DFT (PBEsol) predicts that FrZnI3 [Cmc21] has a lowest q = 0 optical phonon frequency ν_opt (minus sign if imaginary) of 18.92 cm^-1, a relative permittivity εr (electronic contribution, averaged over directions) of 3.953 and a n_avg (long-wavelength limit, mean over directions) of 1.988.
DFT (PBEsol) predicts that CsAcCl4 [Fd-3m] has a volume per atom of 33.2 Å3/atom.
r2SCAN meta-GGA gives InGa2Al5P8 [Pm] a calculated width of the largest electronic gap close to EF of 1.864 eV and a calculated energy of the lowest unoccupied state relative to the highest occupied state of 1.864 eV.
r2SCAN meta-GGA predicts that Fe2CoSn [F-43m] has a density of electronic states g(E) within roughly 0.4 eV on either side of the Fermi level of 0.725 states/eV per atom, a spin polarisation of the electronic states near the Fermi level of -52.33 % and a largest on-site spin moment of 2.955 μB.
r2SCAN meta-GGA gives ordered Sn0.3Ge0.7 [Imm2] a density of electronic states g(E) within roughly 0.4 eV on either side of the Fermi level of 0.068 states/eV per atom.
r²SCAN+SOC gives the (110) surface of MgAg2Zn [Fm-3m] (9.0 Å film) (remark: doubtful: it includes the strain energy of another functional's geometry) a surface energy per unit area of 0.96 J m⁻².
r²SCAN+rVV10 predicts that the Sc5Pd4Zn(110) surface [P4/mmm] (film thickness 9.2 Å) (remark: doubtful: it includes the strain energy of another functional's geometry) has a surface energy per unit area of 1.51 J m⁻².
rVV10 gives a two-dimensional crystal of Mo2SSe2Te [Cm] (3L) (remark: doubtful) an IP of 4.47 eV.
rVV10 gives the (110) surface of monoclinic AlNbO4 [C2/m] (3.6 Å film) an electron affinity of 3.52 eV.
SCAN+rVV10 predicts that Ge-site Bi in SnPtGe [F-43m] (sublattice concentration 1/8) (remark: doubtful: it includes the strain energy of another functional's geometry) has a substitution energy E_sub of 1.16 eV.
MACE-MPA-0 (machine-learned potential) predicts that W2Nb2VCr3C6 [Pm] (remark: doubtful: the cell and its end members may not have kept one structure) has an alloy formation enthalpy from the R3m parent compounds WNbV2C3 and WNbCr2C3 of -20.67 meV atom⁻¹.
r2SCAN meta-GGA gives the (110) surface of WVO4 [I41md] (7.1 Å film) a density of electronic states g(E) within roughly 0.2 eV on either side of the Fermi level of 0.289 states/eV per atom.
r²SCAN+D3(BJ)-ATM predicts that Hf-site vanadium in CaLa2HfO6 [R3] (sublattice concentration 1/4) has a substitution energy E_sub of 3.54 eV.
PET-OMAD-S+D3(BJ) (machine-learned potential) predicts that Ga-site Mg (site 1 of 2) in GaB2P3 [P3m1] (sublattice concentration 1/8) has a substitution energy E_sub of 0.23 eV.
DFT (PBEsol) predicts that the TiPtNiZn(100) surface [I-4m2] (film thickness 3.8 Å) (remark: doubtful) has a density of electronic states g(E) within roughly 0.2 eV on either side of the Fermi level of 0.470 states/eV per atom.
r2SCAN meta-GGA predicts that a neutral P monovacancy in Li2BaCaP2 [P-3m1] (54 atoms/cell) has an average outward relaxation of the first-neighbor shell around the defect of 0.075 angstrom and a largest displacement magnitude among host-lattice atoms of 0.167 angstrom.
r2SCAN meta-GGA gives the (110) surface of Heusler Co2MnGa [Fm-3m] (4.0 Å film) (remark: doubtful: it includes the strain energy of another functional's geometry) a surface energy per unit area of 2.09 J m⁻².
HSE06 hybrid DFT gives BeCd3TeSe3 [R3m] a theoretical density of 5.476 g/cm³, a mean nearest-neighbour distance of 2.442 angstrom, a cell parameter a of 8.437 angstrom, a c lattice constant of 10.49 angstrom, a mean nearest-neighbour distance of Se of 2.279 angstrom and a mean nearest-neighbour distance of Te of 2.474 angstrom.
r2SCAN meta-GGA gives the (11-20) surface of Sc4InGeC2 [P-6m2] (6.6 Å film) a vacuum work function of 2.71 eV.
r²SCAN+SOC predicts that Te-site I (4-fold site) in Ir3Te8 [R-3] (sublattice concentration 1/32) (remark: doubtful: it includes the strain energy of another functional's geometry) has a substitution energy E_sub of 0.85 eV.
HSEsol gives the LuRe2(10-10) surface [P63/mmc] (film thickness 9.2 Å) a density of electronic states g(E) within roughly 0.2 eV on either side of the Fermi level of 0.424 states/eV per atom.
HSE06 hybrid DFT predicts that Mg6CoSn2 [P-62m] has a density of electronic states g(E) within roughly 0.4 eV on either side of the Fermi level of 0.289 states/eV per atom.
DD-r²SCANH predicts that ordered WS1.5Se0.5 [P1] has a calculated width of the largest electronic gap close to EF of 1.506 eV and a calculated energy of the lowest unoccupied state relative to the highest occupied state of 1.506 eV.
HSE06 hybrid DFT gives YInSe2 [R3m] a formation energy of -1.46 eV/atom.